- MgRu$_3$Ta$_2$ (P4/mmm, no. 123): r2SCAN net magnetization 0.00 Bohr magnetons per atom
- skutterudite P$_{12}$Ru$_4$Tb: r2SCAN (remark: 4f moments left out) net magnetization 0.00 Bohr magnetons per atom
- SSeTb$_2$ (R-3m, no. 166): r2SCAN (remark: 4f moments left out) net magnetization 0.00 Bohr magnetons per atom
- As$_2$Th (Pnma, no. 62): r2SCAN net magnetization 0.00 Bohr magnetons per atom
- O$_{48}$Si$_{16}$TiW$_7$ (C2, no. 5): r2SCAN+U (remark: the magnetic order is undecided) net magnetization 0.19 Bohr magnetons per atom
- Mg2ZnO3 (Cmcm): HSE06 net magnetization 0.00 Bohr magnetons per atom
- HfZrO4 (Cmmm): r2SCAN net magnetization 0.00 Bohr magnetons per atom
- Ta3Ag2N (P4132): r2SCAN net magnetization 0.00 Bohr magnetons per atom
- Li$_2$NNi$_2$ (P4/mmm, no. 123): r2SCAN (remark: the magnetic order is undecided) net magnetization 0.00 Bohr magnetons per atom
- Li3CuMg8In4S16 (Cm): r2SCAN net magnetization 0.00 Bohr magnetons per atom
- S$_3$Se$_3$Zr$_2$ (Pm, no. 6): HSE06+D3 net magnetization 0.00 Bohr magnetons per atom
- CH2 (Pnma): r2SCAN+rVV10 net magnetization 0.00 Bohr magnetons per atom
- B$_2$Fe$_3$ (P4/mbm, no. 127): r2SCAN net magnetization 1.44 Bohr magnetons per atom
- Ba$_{16}$FeMo$_8$O$_{48}$Sc$_7$ (I4/mmm, no. 139): r2SCANh (remark: the magnetic order is undecided) net magnetization 0.14 Bohr magnetons per atom
- Cs2K2Au (P4/mmm): r2SCAN (remark: the magnetic order is undecided) net magnetization 0.05 Bohr magnetons per atom
- O$_{11}$Zr$_6$ (Pmm2, no. 25): r2SCAN net magnetization 0.00 Bohr magnetons per atom